HSE06 ΔSCF on r²SCAN+rVV10 geometries gives a surface In atom (bonded to 5 O, and to Cl of the adsorbate; 0.8 Å below the adsorbate-free surface's top heavy atom; one of 2 alike) beside reacted SiHCl3 (split into Cl2HSi (on O) and Cl (on In)) on clean In2O3(111) (bixbyite, space group Ia-3) (coverage 0.56 per nm²) (remark: its lab check passed, but had no case like this; other products may be lower) an In 3d5/2 relative binding energy (substrate line set to zero) of -0.04 eV.